Calculated properties

Within r²SCAN molecular dynamics, the recoil ejection of GeH2 from the surface of (100) face of Si₀.₅Ge₀.₅, 2×1 reconstructed and covered with one hydrogen per dimer atom, after gaining 3.3 HF units per square nanometer (single trajectory, recoil energy 6.368 eV, whole GeH₂ group kicked along the outward surface normal, 2 Ge–Si bonds to the surface, group's Ge atom 3.16 Å below the topmost atom, 1.22 nm² cell, 0 K) is found to have a height gain of the GeH₂ after 309.34 fs of 3.5 Å, a height gain of the GeH₂ after 405.34 fs of 4 Å, a height gain of the GeH₂ after 510.34 fs of 4.5 Å and a height gain of the GeH₂ after 627.34 fs of 5 Å.